Computed values

At the HSE06 level, Sc(SO4)Cl [Pnma] shows a theoretical band-gap energy of 5.89 eV. According to HSE06, AlReO₅ [Cc, No. 9] has a theoretical band-gap energy of 3.58 eV. At the GW (G0W0@r2SCAN) level, defect chalcopyrite CdGa2Te4 [I-4] shows a theoretical band-gap energy of 2.28 eV. At the G0W0 with spin-orbit coupling level, BaIn2Te4 [Cccm] shows a theoretical band-gap energy of 1.77 eV.